At the r²SCAN level, the (110) surface of AgAuZn2 in Fm-3m (ending in AgAuZn2 over AgAuZn2) shows a surface energy γ of 0.95 J/m^2.